First-principles data

compound, space group, case, functional, minimum aluminum–oxygen separation r_min [Å], Al–O stretching force constant for the nearest O atom [eV/Å²], interatomic distance r_Al–O (2nd nearest O) [Å], bond-stretching force constant between aluminum and its 2nd closest oxygen atom [eV/Å²], interatomic distance r(Al–O) to the 3rd closest O atom [Å], Al–O stretching force constant for the 3rd nearest O atom [eV/Å²]
monoclinic HfO₂, P2₁/c, "aluminum on the hafnium site, charge -1", r2SCAN meta-GGA, 1.85, 5.9, 1.93, 2.5, 1.95, 1.1